First-principles data

* zinc-blende CdTe, (110)-oriented surface, 13.8 Å film: GGA-PBE electron affinity 3.90 eV; vs measured: CdTe (cubic, F-43m): electron affinity 4.4 eV
* cubic KSrNbPO6 (space group F-43m, cubic), scandium incorporated on the niobium sublattice (Sc_Nb), 1 in 4: r²SCAN substitution energy -5.00 eV
* trigonal GaAlNP (space group P3m1, trigonal): PET-OMat-S+D3(BJ) (machine-learned potential) bulk modulus 108 GPa
* trigonal BaGa3Au2 (space group P-3m1, trigonal): r²SCAN density 9.143 g/cm³, mean distance to the nearest neighbour 2.781 Å, lattice constant a 4.450 Å, lattice constant c 7.839 Å, mean distance from Ga to its 7 nearest neighbours 2.859 Å, mean distance from Au to its 7 nearest neighbours 2.759 Å
* rhombohedral Al2CTe (space group R3m, rhombohedral), (11-20)-oriented surface, 5.4 Å film: GGA-PBEsol electron affinity 4.26 eV
* AlCu (space group R-3m): LDA density of states within about 0.2 eV of the Fermi level 0.305 states/eV per atom, mean Fermi velocity 9.787 10⁵ m/s
* monoclinic MnZnS2 (space group Cm, monoclinic), neutral zinc interstitial (Zn_i), 32-atom cell: GGA-PBE net spin moment of the cell 2 μB, largest spin moment on one atom 3.898 μB
* cubic VN (space group Fm-3m, cubic): LDA lattice constant a 4.047 Å, density 6.510 g/cm³, mean distance to the nearest neighbour 2.023 Å, mean distance from N to its 6 nearest neighbours 2.023 Å; vs measured: a = 4.13 Å (NaCl type), density 6.13 g/cm³ (rock-salt (B1), theoretical density from lattice constant)
* monoclinic ordered InCl0.5I0.5 (space group C2/m, monoclinic): GGA-PBEsol mean distance from Cl to its 5 nearest neighbours 3.057 Å
* stishovite (SiO2) (space group P42/mnm), (100) surface, 10.6 Å film: RPBE electron affinity 3.86 eV; vs measured: SiO2 (amorphous): electron affinity 0.9 eV (300 K, approximate)
* trigonal In3As2Sb (space group P3m1, trigonal), (11-20)-oriented surface, 6.6 Å film: GGA-PBE electron affinity 4.32 eV
* rhombohedral LaY (space group R3m, rhombohedral), (11-20)-oriented surface, 7.4 Å film: GGA-PBEsol (remark: doubtful: it includes the strain energy of another functional's geometry) surface energy 1.16 J/m²
* Cu3Au-type PtNi3, (111)-oriented surface, 6.3 Å film: r²SCAN largest spin moment on one atom 1.053 μB
* tetragonal YOI (space group P4/nmm, tetragonal), 2D form, 1 layer: rSCAN ionization energy 6.60 eV
* orthorhombic ordered Sc0.5Al0.5B5N6 (space group Imm2, orthorhombic): PET-OMAD-S+D3(BJ) (machine-learned potential) formation energy -1.11 eV per atom
* Ni3Sn2Sb2 (space group C2/m), (110) surface, 7.7 Å film: GGA-PBE work function 4.40 eV
* rhombohedral HfZrCN (space group R3m, rhombohedral): PET-OMAD-S (machine-learned potential) formation energy -1.54 eV per atom
* orthorhombic CaMgF4 (space group Cmmm, orthorhombic), silver incorporated on the magnesium sublattice (Ag_Mg), 1 in 4: PBE+D3(BJ) net spin moment of the cell 1 μB, largest spin moment on one atom 0.650 μB
* rhombohedral ordered Mg0.4Zn0.6S0.6Se0.4 (space group R3m, rhombohedral): GGA-PBEsol electron effective mass 0.17 electron masses
* cubic Laves phase ZrFe2, neutral zirconium on the iron site (Zr_Fe), 24-atom cell: GGA-PBEsol mean outward shift of the defect site's first shell of neighbours 0.080 Å, largest shift of a host atom 0.095 Å
* rock-salt MgSe, (001)-oriented surface, 10.9 Å film: SCAN calculated band gap 2.63 eV; vs measured: bulk MgSe (zincblende, F-43m): band gap 4.0 eV
* rhombohedral ordered Sn0.2Si0.8C (space group R3m, rhombohedral): PET-OMat-S (machine-learned potential) formation energy 0.06 eV per atom
* Sc3In (space group Pm-3m): LDA density of states within about 0.2 eV of the Fermi level 1.754 states/eV per atom, mean Fermi velocity 1.792 10⁵ m/s
* tetragonal Ge2Si (space group I-4m2, tetragonal): HSE03 calculated band gap 0.97 eV